optB88-vdW//rev-vdW-DF2 gives the splitting of surface-bound HCOOH into surface-bound HCOO and H on the ruthenium (0001) surface already carrying 1.3 ethylcyclopentadienyl ligands per square nanometer (lateral cell area: 1.59 nm²) (remark: the same calculation in rev-vdW-DF2 missed its lab check on clean surfaces' barriers) a barrier height from the adsorbed reactant to the transition state of 0.16 eV and an E_a of the reverse step, with the products adsorbed apart as the reference of 1.34 eV.